AlB7N6Sb2 [Pm] | optB88-vdW | density of states within about 0.4 eV of the Fermi energy: 0.135 states/eV per atom
In$_3$GaAl$_2$N$_6$ [#8] | PBE | electron effective mass: 0.12 m_e
LiBiO$_2$ [#166] | PBEsol | hole effective mass (harmonic mean over directions): 1.179 m_e
HfSnS4 [P-4m2], at 6 GPa | PBE | V/N: 20 Å3/atom
Rh$_3$Si$_2$ [#164], +1% biaxial strain in the (0001) plane | PBEsol | density of states within about 0.2 eV of the Fermi energy: 0.236 states/eV per atom | strain energy E$_s$: 2.873 meV atom⁻¹ | average in-plane stress (tensile positive): 3.391 GPa
Cs2Pb2Cl3Br3 [Pmmm], +0.8% uniaxial strain along [010] | PBEsol | a-axis length: 5.584 Å | lattice constant b: 5.942 Å | c: 11.50 Å | mass density: 4.467 g/cm³ | mean nearest-neighbor separation: 3.087 Å | minimum first-shell distance around Cl: 2.788 Å
YMoSi [#129] | RPBE | calculated energy band gap: 0.0 eV
γ-InSe [R3m] | PBE+D3(BJ) | a-axis length: 4.038 Å | c: 24.92 Å | mass density: 5.488 g/cm³ | mean nearest-neighbor separation: 2.662 Å | minimum first-shell distance around In: 2.662 Å | maximum distance from In to its first-shell neighbors: 2.793 Å [observed: a = 4.005, c = 24.96 Å (rhombohedral, X-ray diffraction), density = 5.59 g/cm³ (rhombohedral)]
β-gallium monoselenide [#194], at 1.5 GPa | BLYP+D3 (remark: doubtful: the gap is so narrow that the bands may be inverted) | electron effective mass: 0.06 m_e [observed: GaSe (hexagonal, P63/mmc) at ambient pressure: electron mass = 0.5 m_e (in the basal plane)]
sodium metaantimonate (NaSbO$_3$) [#127] | MACE-MPA-0+D3(BJ) (machine-learned potential) | lowest zone-centre optic mode frequency (negative when imaginary): 93.24 cm⁻¹
TiVCu$_3$Cd$_3$ [#99] | MS2 | total magnetic moment per atom: 0.3 μ_B/atom
CuS [P42/mmc], +1% biaxial strain in the (001) plane | PBEsol | a-axis length: 3.460 Å | c: 5.883 Å | mass density: 4.509 g/cm³ | mean nearest-neighbor separation: 2.271 Å | minimum first-shell distance around S: 2.271 Å | maximum distance from S to its first-shell neighbors: 2.271 Å [observed: unstrained CuS (hexagonal, P63/mmc): density = 4.6 g/cm³ (298 K)]
CoNi2Si6 [Immm], +0.75% biaxial strain in the (001) plane | GFN1-xTB (tight binding) | V/N: 14 Å3/atom
Ga3P2N [Cc], +2% uniaxial strain along [100] | PBEsol | maximum distance from N to its first-shell neighbors: 2.034 Å | mean lateral strain ε$_{lat}$: -0.461 %
Fe$_3$CoNi$_8$ [#47] | PBE (remark: doubtful: it includes the strain energy of another functional's geometry) | heat of formation: -0.1 eV/atom
Li2TiWF12 [R-3m, #166], ε_biax = -1.5% in the (0001) plane | PET-MAD-S 1.6+D3(BJ) (machine-learned potential) | V/N: 15 Å3/atom
Sc2InAlN4 [Cmmm] | PBE | maximum distance from In to its first-shell neighbors: 2.351 Å
Y2TaNbO8 [C2], -1.5% uniaxial strain along [001] | PBEsol | maximum distance from O to its first-shell neighbors: 1.939 Å | mean lateral strain ε$_{lat}$: 0.492 %
cobalt metal (Co) [#225] | PBEsol | mass density: 9.419 g/cm³ | mean nearest-neighbor separation: 2.449 Å | a-axis length: 3.464 Å | average of the 12 shortest interatomic distances from the Co site: 2.449 Å [observed: density = 8.8 g/cm³ (fcc, 298 K), a = 3.54 Å (γ, fcc, high-temperature phase)]
GeSiN$_2$O [#9], -2% uniaxial strain along [010] | PBEsol (remark: doubtful) | hole effective mass (harmonic mean over directions): 1.830 m_e
Tl$_2$CO [#156] | SevenNet-l3i5 (machine-learned potential) | VRH shear modulus G: 25.23 GPa | polycrystalline Young's modulus (Hill): 67.37 GPa | elastic constant C$_{11}$: 109.7 GPa | elastic constant C$_{12}$: 58.79 GPa | elastic constant C$_{13}$: 46.10 GPa | elastic constant C$_{33}$: 96.36 GPa
ordered GaP$_{0.75}$As$_{0.25}$ [#38] | GFN1-xTB (tight binding) (remark: without LO-TO splitting) | highest-frequency Γ mode without LO–TO splitting: 311 cm⁻¹
defect chalcopyrite mercury selenogallate [#82], +1.5% uniaxial strain along [001], other dimensions held | LDA | calculated smallest valence-to-conduction band gap at the same k-point: 0.840 eV [observed: unstrained HgGa2Se4 (thiogallate, I-4): smallest direct gap = 1.95 eV (300 K, optical)]
BaSnO$_2$S [#123], at 3 GPa | LDA | V/N: 17 Å3/atom